Formula  Symmetry  Theory  Share of the lattice thermal conductivity that is tunnelling between modes at 300 K by the Boltzmann equation in HSE06 [%]  Ratio of the best direction's lattice thermal conductivity to the worst's at 300 K by the Boltzmann equation in HSE06  Lattice thermal conductivity in its worst direction at 300 K by the Boltzmann equation in HSE06 [W/(m K)]  Mean width of the phonons, as a share of their frequency, at 300 K by the Boltzmann equation in HSE06 [%]  Mean lattice thermal conductivity in HSE06 at 300 K [W/(m K)]
As₄Sr₃  #43  Boltzmann equation in the hybrid HSE06  10.01  1.09  1.43  1.91  1.48